First-principles data

crystal & symmetry & system & method & remark & N(E) within ~0.4 eV of E$_{F}$ [states/eV per atom] \\
\hline
Al$_{2}$LiPt & Fm-3m, No. 225 & - & revTPSS & - & 0.213 \\
ordered Zr$_{0.5}$Hf$_{0.5}$N & P4/mmm, No. 123 & neutral vacant Hf site, 32 atoms/cell & DFT-PBEsol & - & 0.295 \\
AlGa$_{3}$N$_{3}$P & P3m1, No. 156 & neutral vacant Al site, 32 atoms/cell & DFT-PBEsol & - & 0.091 \\
BaNb$_{2}$O$_{6}$Pb & Fm-3m, No. 225 & - & DFT-PBE & - & 0.285 \\
Mo4SSeTe6 & Pm & - & DFT-r2SCAN & - & 0.318 \\
Na3AgIn2 & Fd-3m & - & AM05 & doubtful & 0.340 \\
Ge$_{3}$Si$_{7}$Sn$_{2}$ & P3m1, No. 156 & substitutional Bi on the Sn site (next to 4 Si), 1-in-6 replacement & SCAN & - & 0.182 \\
Ga$_{4}$Sr & I4/mmm, No. 139 & substitutional Cd on the Ga site (4-fold site), 12.5% Cd-doped & DFT-PBE & - & 0.295 \\
Ti2TaNbMo2Si12 & C2 & - & DFT-PBE & - & 0.326 \\
HfCrFe2 & P4/mmm & Zr substituting for Hf, 25% Zr & DFT-r2SCAN & - & 1.014 \\
C15 NaPt$_{2}$ & - & substitutional Sr on the Na site, 1-in-8 replacement & DFT-PBEsol & - & 0.379 \\
Hf2TaS5Se & P3m1 & neutral S vacancy (site 5 of 5), 36-atom cell & DFT-PBE & - & 0.227 \\